First-principles data

r²SCAN+U run on Li5CoCl8 (lithium cobalt chloride) (space group Cmmm) finished: average volume per atom = 18.5 Å³ per atom
r2SCAN meta-GGA run on Sr2Au4Zn3In (space group P-4m2) finished: mean atoms-in-molecules (AIM) basin volume for Sr = 19.4 Å3, mean atoms-in-molecules (AIM) basin volume for Au = 28.2 Å3, mean atoms-in-molecules (AIM) basin volume for Zn = 16.1 Å3, mean atoms-in-molecules (AIM) basin volume for In = 22.1 Å3
r2SCAN meta-GGA run on Sn2P5O15 (space group Pc) finished: formation energy = -2.10 eV per atom
r²SCAN+U run on lanthanum manganite (space group R-3c) finished: interband contribution to ε2 at 0.5 eV = 3.0, interband contribution to ε2 at 0.75 eV = 3.2, interband contribution to ε2 at 1 eV = 4.0, interband contribution to ε2 at 1.25 eV = 4.6, interband contribution to ε2 at 1.5 eV = 4.3, interband contribution to ε2 at 2 eV = 1.4
r2SCAN meta-GGA run on Ba-Pd-Au compound BaPd3Au2 (space group P6/mmm) finished: Pd–Au nearest-neighbor distance = 2.75 Å, Ba–Au nearest-neighbor distance = 3.27 Å
r²SCAN+rVV10 run on C24H22CuN4O4 (space group P-1) finished: total magnetic moment per atom = 0.02 μB/atom
r2SCAN meta-GGA run on Sc-Rh-Sn compound ScRh3Sn2 (space group P-3m1) (remark: elastically unstable) finished: elastic modulus c11 = 242 GPa, elastic modulus c12 = 144 GPa, elastic modulus c13 = 103 GPa, elastic modulus c33 = 237 GPa, elastic modulus c44 = -1.5 GPa, elastic modulus c14 = -19.8 GPa
r2SCAN meta-GGA run on Sr2Pd5Sb2 (space group P4/mmm) finished: interband contribution to ε2 at 3 eV = 8.4, interband contribution to ε2 at 5 eV = 5.0
r²SCAN+U run on BaCrV2O8 (barium chromium vanadium oxide) (space group P-3m1) finished: average spin moment per Cr atom including induced moments = 2 μB
r²SCAN+rVV10 run on Y3InS (yttrium indium sulfide) (space group Pnma) finished: Y 4d PDOS per atom integrated over occupied states = 2.1, occupied Y 4d band center relative to the Fermi level = -2.08 eV, In 5s PDOS per atom integrated over occupied states = 1.2, occupied In 5s band center relative to the Fermi level = -5.54 eV, In 5p PDOS per atom integrated over occupied states = 2.6, occupied In 5p band center relative to the Fermi level = -1.55 eV
r2SCAN meta-GGA run on La-Cu-Ga compound LaCu2Ga5 (space group Immm) finished: calculated electronic band gap = 0.00 eV
r2SCAN meta-GGA run on Ni-Ru-Zn compound Ni5RuZn4 (space group P4/mmm) finished: unscreened Drude ħω_p = 4.80 eV, minimum unscreened plasma energy over polarizations = 4.23 eV, lowest plasmon frequency = 13.18 eV, quasi-static Q_LSPR (−ε1/ε2) at 633 nm = 0.46, solar absorptance at zero transmittance = 32 %, luminous transmittance T_lum for a 10 nm thin film = 23 %